W2BC2 (#44) by PBEsol (remark: doubtful: the cell and its end members may not have kept one structure) => enthalpy of mixing ΔH_mix from the Imm2 end members W2B3 and W2C3 23.03 meV/atom